First-principles data

With DFT-r2SCAN, we obtain for CoZn2MgF8 (space group P-1) an energy of formation of -2.83 eV per atom.
With HISS, we obtain for the (111) surface of Co8N (space group Fm-3m) (4.1 Å film) a computed band gap of 0.00 eV.
With OFR2, we obtain for Sc2PBi (space group P6_3/mmc) a density of states within about 0.4 eV of the Fermi level of 0.457 states/eV per atom.
Calculations on Zn2Cd4BeMgTe8 (space group Cm) with DFT-PBEsol yield a mean electron mass of 0.10 electron masses.
With OFR2, we obtain for a substitutional Ga impurity at the Zn site in ZnAuCsTe2 (space group C2/m) (1 out of 6) (remark: doubtful: it includes the strain energy of another functional's geometry) a substitution energy of 0.88 eV.
Calculations on a neutral Mo vacancy (next to 2 S and 4 Se) in ReMo3S6Se2 (space group Pmm2) (24-atom supercell) with rev-vdW-DF2 yield a density of states within about 0.4 eV of the Fermi level of 0.590 states/eV per atom.
With DFT-PBEsol, we obtain for a substitutional Be impurity at the Mg site in ordered Mg0.25Cd0.5Hg0.25S (space group I-42m) (1 out of 4) a computed widest gap near the Fermi level of 1.139 eV and a computed gap between filled and empty levels of 1.139 eV.
Calculations on a substitutional Pb impurity at the Ga site (site 3 of 5) in Ga5Rh3 (space group P-1) (1 out of 20) with DFT-r2SCAN yield a density of states within about 0.4 eV of the Fermi level of 0.301 states/eV per atom.
With DFT-r2SCAN, we obtain for a substitutional Au impurity at the Mn site in MnSc2S4 (space group C2/m) (1 out of 4) a net spin moment of the cell of 4.025 μB and a largest spin moment on one atom of 4.402 μB.
With DFT-HSE06, we obtain for a (1 1 0)-oriented surface of AuLa2Ge (space group P4/mmm) (10.3 Å thin film) a computed band gap of 0.00 eV.
Calculations on RhFeTa4 (space group P4/mcc) with DFT-PBEsol (remark: without LO-TO splitting) yield a top optical phonon of 326 cm⁻¹.
Calculations on Sb substituting for Sn in SrLa2Sn2 (space group P4/mbm) (1 in 12) with DFT-HSE06 yield a substitution energy of -1.02 eV.
With r2SCAN+rVV10, we obtain for Sn3TaTe5SSe2 (space group Pm) a volume of 29.6 Å³ per atom.
Calculations on the (010) surface of Sr2Ir2Sn (space group C2/c) (9.1 Å film) with r2SCAN+SOC (remark: doubtful: it includes the strain energy of another functional's geometry) yield a surface energy of 1.05 J/m².
Calculations on a neutral Sb vacancy in a sheet of SbAsO3 (30-atom supercell) with MGGAC (remark: doubtful) yield an electron affinity of 5.73 eV.
With DFT-PBEsol, we obtain for a (10-10)-oriented surface of CoZrC (space group P-62m) (5.1 Å thin film) a density of states within about 0.2 eV of the Fermi level of 0.793 states/eV per atom and a largest spin moment on one atom of 0.336 μB.
With DFT-PBEsol, we obtain for a (0 1 0)-oriented surface of monoclinic wolframite-type WCuO4 (5.5 Å thin film) (remark: not the ground state) a net moment of 0.16 μB per atom.
Calculations on Sc7As2Te2 (space group Imm2) with r2SCAN+SOC (remark: doubtful: the average over energy may be far from the value at the Fermi level itself, and can even change the other way) yield a density of states within about 0.4 eV of the Fermi level of 0.865 states/eV per atom.
With r2SCAN-L, we obtain for a neutral N vacancy in TiMoCN (space group P63mc) (32-atom cell, from the pure elements) (remark: doubtful: it includes the strain energy of another functional's geometry) a defect formation energy of 2.31 eV.
With DFT-r2SCAN, we obtain for a (11-20)-oriented surface of Nb3TiC2As2 (space group P3m1) (6.5 Å thin film) a mean distance to the nearest neighbour of 2.234 Å, a distance between the film's outermost nuclei of 5.667 Å and a shortest distance between two atoms of 2.090 Å.
With DFT-PBEsol, we obtain for a substitutional C impurity at the N site in antiperovskite Cu3PdN (1 out of 8) a substitution energy of 0.59 eV.
With r2SCAN+D3(BJ)-ATM, we obtain for a sheet of ordered Sn0.8Ge0.2Se2 (space group C2/m) (2-layer slab) an electron affinity of 5.51 eV.
With SevenNet-l3i5 (machine-learned potential), we obtain for Sc3Zr2N4 (space group R-3m) a volume of 13.5 Å³ per atom.
Calculations on a neutral O vacancy in Sn2OF2 (space group C2/m) (30-atom host supercell, chemical potentials taken from the elemental phases) with DFT (LDA) (remark: doubtful: it includes the strain energy of another functional's geometry) yield a defect formation energy of 4.33 eV.